DFT results

Calculations on TiTaFeRu (F-43m, cubic) with r2SCAN yield a Ru 4d orbital occupancy per atom of 7.3 and an occupied Ru 4d band center relative to the Fermi level of -3.41 eV.
Calculations on NaLiPbCl4 (Imma, orthorhombic) with r2SCAN+rVV10 yield a Pb 6s orbital occupancy per atom of 2.0, a DOS-weighted average of E − E_VBM over occupied Pb 6s states of -5.93 eV, a Pb 6p orbital occupancy per atom of 1.3, a Cl 3p orbital occupancy per atom of 5.6 and a DOS-weighted average of E − E_VBM over occupied Cl 3p states of -1.93 eV.
With r2SCAN, we obtain for MnNiPtZn (I-4m2, tetragonal) a Zn 3d orbital occupancy per atom of 10 and an occupied Zn 3d band center relative to the Fermi level of -7.59 eV.
Calculations on anti-CdCl2-type Cs2O with r2SCAN+rVV10 yield a Cs 5p orbital occupancy per atom of 5.9, a DOS-weighted average of E − E_VBM over occupied Cs 5p states of -8.51 eV, an O 2p orbital occupancy per atom of 5.4 and a DOS-weighted average of E − E_VBM over occupied O 2p states of -0.39 eV.
With r2SCAN, we obtain for SrSnB12 (Fm-3m, cubic) a Sn 5s orbital occupancy per atom of 1.9, a DOS-weighted average of E − E_VBM over occupied Sn 5s states of -5.02 eV, a Sn 5p orbital occupancy per atom of 1.0, a DOS-weighted average of E − E_VBM over occupied Sn 5p states of -5.32 eV, a B 2p orbital occupancy per atom of 2.5 and a DOS-weighted average of E − E_VBM over occupied B 2p states of -4.48 eV.
Calculations on MoCrGa (I4mm, tetragonal) with r2SCAN yield a Mo 4d orbital occupancy per atom of 5.3, an occupied Mo 4d band center relative to the Fermi level of -2.54 eV, a Cr 3d orbital occupancy per atom of 5.1, an occupied Cr 3d band center relative to the Fermi level of -2.27 eV, a Ga 4s orbital occupancy per atom of 1.0 and an occupied Ga 4s band center relative to the Fermi level of -7.51 eV.
With r2SCAN+rVV10, we obtain for GeSbSe (Pnna, orthorhombic) a Ge 4s orbital occupancy per atom of 1.4, a DOS-weighted average of E − E_VBM over occupied Ge 4s states of -8.79 eV, a Ge 4p orbital occupancy per atom of 2.4, a Sb 5s orbital occupancy per atom of 1.7, a DOS-weighted average of E − E_VBM over occupied Sb 5s states of -8.43 eV and a Sb 5p orbital occupancy per atom of 3.1.
With r2SCAN, we obtain for ZrCo6Ga6 (Immm, orthorhombic) a Zr 4d orbital occupancy per atom of 3.2, an occupied Zr 4d band center relative to the Fermi level of -2.70 eV, a Co 3d orbital occupancy per atom of 7.8, an occupied Co 3d band center relative to the Fermi level of -2.83 eV, a Ga 4s orbital occupancy per atom of 1.1 and an occupied Ga 4s band center relative to the Fermi level of -7.13 eV.
With r2SCAN+rVV10, we obtain for 6H-PbI2 a Pb 6s orbital occupancy per atom of 2.0, a DOS-weighted average of E − E_VBM over occupied Pb 6s states of -6.92 eV, a Pb 6p orbital occupancy per atom of 1.6, an I 5p orbital occupancy per atom of 5.3 and a DOS-weighted average of E − E_VBM over occupied I 5p states of -1.56 eV.
Calculations on Hf2MoZn2 (Cmmm, orthorhombic) with r2SCAN yield a Hf 5d orbital occupancy per atom of 3.2, an occupied Hf 5d band center relative to the Fermi level of -1.88 eV, a Mo 4d orbital occupancy per atom of 5.5, an occupied Mo 4d band center relative to the Fermi level of -1.57 eV, a Zn 3d orbital occupancy per atom of 9.9 and an occupied Zn 3d band center relative to the Fermi level of -7.42 eV.
Calculations on VSe2 (C2/m, monoclinic) with r2SCAN+rVV10 yield a V 3d orbital occupancy per atom of 3.8, an occupied V 3d band center relative to the Fermi level of -2.40 eV, a Se 4p orbital occupancy per atom of 4.4 and an occupied Se 4p band center relative to the Fermi level of -3.15 eV.
Calculations on C10H9ClN2O4 (Pc) with r2SCAN+rVV10 yield a N 2p orbital occupancy per atom of 3.6, a DOS-weighted average of E − E_VBM over occupied N 2p states of -4.99 eV, a Cl 3p orbital occupancy per atom of 1.4 and a DOS-weighted average of E − E_VBM over occupied Cl 3p states of -7.63 eV.
With r2SCAN+rVV10, we obtain for Cs3YTh2Se6 (C2/m, monoclinic) a Cs 5p orbital occupancy per atom of 6.0, an occupied Cs 5p band center relative to the Fermi level of -10.53 eV, an Y 4d orbital occupancy per atom of 1.9, a Th 6d orbital occupancy per atom of 2.5, a Th 5f orbital occupancy per atom of 0.5 and an occupied Th 5f band center relative to the Fermi level of -3.33 eV.
With r2SCAN, we obtain for La3RhIrPdSn3 (P-6, hexagonal) an Ir 5d orbital occupancy per atom of 8.1, an occupied Ir 5d band center relative to the Fermi level of -2.29 eV, a Pd 4d orbital occupancy per atom of 9.3, an occupied Pd 4d band center relative to the Fermi level of -3.15 eV, a Sn 5s orbital occupancy per atom of 1.3 and an occupied Sn 5s band center relative to the Fermi level of -7.43 eV.
Calculations on TlLuGeTe3 (P2_1/m, monoclinic) with r2SCAN+rVV10 yield a Ge 4s orbital occupancy per atom of 1.7, a DOS-weighted average of E − E_VBM over occupied Ge 4s states of -7.68 eV, a Ge 4p orbital occupancy per atom of 2.3, a Te 5s orbital occupancy per atom of 1.7, a DOS-weighted average of E − E_VBM over occupied Te 5s states of -10.88 eV and a Te 5p orbital occupancy per atom of 4.4.
Calculations on RbTlCeCl6 (P-31c, trigonal) with r2SCAN+rVV10 yield a Rb 4p orbital occupancy per atom of 6.0, a DOS-weighted average of E − E_VBM over occupied Rb 4p states of -8.89 eV, a Tl 6s orbital occupancy per atom of 1.9, a DOS-weighted average of E − E_VBM over occupied Tl 6s states of -2.79 eV, a Tl 6p orbital occupancy per atom of 0.7 and a Ce 5d orbital occupancy per atom of 2.0.